Simulation summary

CuAg4Al4 (I4/mmm) was studied in PET-OMat-S (machine-learned potential), where its formation energy equals -0.04 eV/atom. CuNi5Co4 (Cm) was studied in PET-OMat-S (machine-learned potential), where its formation energy equals 0.03 eV/atom. Within WC, BiCd2Ag3O6 (C2/m) is found to have a formation energy of -0.67 eV/atom. GaMg2 (P6_3/mmc) was studied in MS2, where its formation energy equals -0.06 eV/atom. Experimentally, GaMg2 (P-62c) has a formation enthalpy of -27.2 kJ/mol (derived from measured fusion and liquid mixing enthalpies, fusion and mixing calorimetry). Within TM, Ru2Cr (Pnma) (remark: doubtful: it includes the strain energy of another functional's geometry) is found to have a formation energy of 0.10 eV/atom. In2ZnSe2S2 (Cmm2) was studied in PET-OMat-S (machine-learned potential), where its formation energy equals -0.62 eV/atom. Within optB88-vdW, RuLaGe3 (I4mm) (remark: doubtful: it includes the strain energy of another functional's geometry) is found to have a formation energy of -0.53 eV/atom. Cu3SrSi2 (P6_3/mmc) was studied in r2SCAN meta-GGA, where its formation energy equals -0.24 eV/atom. AlZn (P4/mmm) was studied in DFT (PBEsol), where its formation energy equals 0.03 eV/atom. silver tetrathioarsenate (I-42m) was studied in r2SCAN+D3(BJ)-ATM, where its formation energy equals -0.19 eV/atom. Na4Ba4SeS3F4 (I4mm) was studied in PET-MAD-S 1.6 (machine-learned potential), where its formation energy equals -2.67 eV/atom. Within HSE06 hybrid DFT, ordered Ta2NbMo0.5W0.5Co2 (Amm2) is found to have a formation energy of 0.06 eV/atom.